Within r2SCAN, WPd2Cu (P4/mmm) is found to have an imaginary part of the dielectric constant due to interband transitions at 3 eV of 22 and an imaginary part of the dielectric constant due to interband transitions at 5 eV of 7.1.
Within r2SCAN, Y3Sc2Zn3 (Immm) is found to have an imaginary part of the dielectric constant due to interband transitions at 3 eV of 12 and an imaginary part of the dielectric constant due to interband transitions at 5 eV of 4.8.